First-principles data

[PBEsol on HSE06 geometries] 4H-SiC (space group P63mc), interstitial C next to interstitial O, 4H polytype, charge +1, spin 1/2, about Cs symmetry, nucleus: C with 2 C at 1.44 to 1.48 Å and 1 Si at 1.72 Å, part of the defect and with the most spin: isotropic HFCC for ¹³C = 31.9 MHz, anisotropic ¹³C HFC A_aniso (A∥ = A_iso + 2A_aniso) = 43.5 MHz, site spin magnetisation (Voronoi-cell integration) = 0.429 electrons
[HSE06 ΔSCF on r2SCAN+rVV10 geometries] pristine (0001) facet of α-phase Al₂O₃, C atom (bonded to H, 2 C and Ru; one of 10 alike) of intact adsorbed RuCp2, surface coverage 0.73 nm⁻² (remark: its lab check passed, but had no case like this): C 1s BE (vs. E_vac of the adsorbate-free surface, one-point calibration to experiment) = 290.40 eV